- tetragonal SnAg2MgS4 (I-42m, tetragonal), same cell size and shape as MgAg2SnSe4: AM05 calculated band gap 0.48 eV
- tetragonal Sn2ZnBeAs4 (I-4, tetragonal): hybrid DFT (HSE06) calculated band gap 1.15 eV